Calculated properties

formula, space group, system, theory, remark, result
MnFeNi₂, I4̄m2, -, PBEsol, not the ground state, lattice constant a 3.493 Å; lattice constant c 7.337 Å; density 8.466 g/cm³; mean distance to the nearest neighbour 2.470 Å; shortest distance from Fe to its first shell of neighbours 2.470 Å; longest distance from Fe to its first shell of neighbours 2.533 Å
ZrTi3Si4, Pm, -3% biaxial strain in the (001) plane, PBE, -, lattice constant a 4.946 Å; lattice constant b 3.576 Å; lattice constant c 6.863 Å; density 4.749 g/cm³; mean distance to the nearest neighbour 2.472 Å; shortest distance from Si to its first shell of neighbours 2.369 Å
NbW₂ReS₈, Pmm2, -, rev-vdW-DF2, -, lattice constant a 3.181 Å; lattice constant b 12.41 Å; lattice constant c 5.513 Å; density 6.893 g/cm³; mean distance to the nearest neighbour 2.413 Å
SrIn₂, P6₃/mmc, [11̄00] axis strained uniaxially by -2%, PBE, -, lattice constant a 5.031 Å; lattice constant c 8.185 Å; density 5.795 g/cm³; mean distance to the nearest neighbour 3.111 Å; shortest distance from In to its first shell of neighbours 2.988 Å; longest distance from In to its first shell of neighbours 3.824 Å